r²SCAN+rVV10 predicts that polar orthorhombic (Pca21) ZrO2 with Ge on 6.25% of the cation sites ((111) film at 0% biaxial strain, one quasi-random Zr30Ge2O64 cell, uniform polarization reversal through the tetragonal structure) (remark: this method missed its lab check; real films switch at far lower fields) has an intrinsic coercive field from the path's steepest slope (forward) of 9.4 MV/cm and an intrinsic coercive field from the path's steepest slope (backward) of 7.5 MV/cm.
r²SCAN+rVV10 predicts that a Cl atom (bonded to Mo; accepting an H bond from O) of intact adsorbed MoO2Cl2 on amorphous HfO₂ with 6.7 OH groups/nm² (coverage 0.84 × 10¹⁴ cm⁻²) (remark: one small patch, and a learned potential made the glass) has a bond length Cl-Mo of 2.46 Å, a hydrogen-bond length from H to its acceptor (accepted from O) of 2.15 Å and a height above the adsorbate-free surface's top heavy atom of 0.5 Å.
rev-vdW-DF2 predicts that SiH3OH adsorbed on Mo(110) (remark: this method missed its lab check; some starts fell apart, so it may be short-lived) has an adsorption energy (negative if bound) of -2.58 eV and a formation energy (against H2O(g), SiH4(g) and H2(g)) of -3.22 eV.
r²SCAN+rVV10 gives hexafluorobutadiene adsorbed on θ-TaN(0001), with a full layer of NH in the places of the next N (non-dissociative adsorption, θ = 1.12 nm⁻²) (remark: not checked against measurements; an idealized termination) an adsorption energy (negative if bound) of -0.51 eV.